Calculated properties

C5Ge3 in #215 by r²SCAN → formation energy per atom 0.65 eV atom⁻¹
BrMnN in #187 by rVV10 (remark: not the ground state) → ρ 4.377 g/cm³, mean distance to the closest neighbouring atom 2.129 angstrom, unit cell dimension a 3.534 angstrom, unit-cell parameter c 10.45 angstrom, mean distance between the Mn site and its first-shell neighbors 2.784 angstrom
WTiSi2 in Pmc21 by PET-OMat-S (machine-learned potential) → modulus of rigidity (Hill average) 91.33 GPa, Hill Young's modulus E_H 235.7 GPa, Poisson's ratio from the Hill-averaged bulk and shear moduli 0.290, longitudinal sound velocity v_l (polycrystalline) 6.124 km s⁻¹, transverse elastic wave velocity in the polycrystal 3.328 km s⁻¹, Debye temperature Θ_D from the average sound velocity 453.4 K
ordered Cd2Sn0.5Si0.5O4 in #216 by HSE06@PBE → calculated energy gap 1.92 eV
CoF9FeSr2 in #4 by PBE+U → unit cell dimension a 5.710 angstrom, length of lattice vector b 7.528 angstrom, unit-cell parameter c 8.690 angstrom, lattice angle β of the conventional cell 92.70 degrees
MgFeO3 in R-3, +3% biaxial strain in the (0001) plane by r2SCAN+rVV10 → net magnetic moment μ 0.55 μ_B/atom
ordered CoGe0.5Si2.5Pd in #99, on the lattice of Co2AgPd2Si5 by GGA-PBEsol → mean distance to the closest neighbouring atom 2.509 angstrom, average Ge-site bond length (12 nearest neighbors) 2.851 angstrom
Au5Pd3Sn8 in P-3m1, on the lattice of Au5Cu3Sn8 by GGA-PBEsol → mean distance to the closest neighbouring atom 2.698 angstrom, average Pd-site bond length (8 nearest neighbors) 2.717 angstrom
AsSSe2Tl3 in #8, at 8 GPa by GGA-PBEsol → calculated energy gap 0.00 eV
Mo3C in Pnma by r²SCAN → mean atomic volume 12.8 Å³ per atom
ordered Sn0.875Ge0.125O in #8 by rev-vdW-DF2 → electron effective mass m* 0.34 m_0
CaGeMg5O2Sn in #38 by LDA → formation energy per atom -1.31 eV atom⁻¹
Lu4OSb2 in #139 by MACE-MPA-0 (machine-learned potential) (remark: doubtful: it relaxed to a cell whose proportions differ from the given one's by over 8%) → single-crystal elastic constant C44 0.70 GPa
BeSe2Zn in #156, +3% shear strain between [0001] and [11-20] by HSE06@PBE → calculated min. direct gap 3.114 eV
PbSiSn2 in #115 by GGA-PBEsol → mean atomic volume 32.0 Å³ per atom
Ca2TiGeO6 in P4/mmm by GGA-PBEsol → calculated energy gap 1.89 eV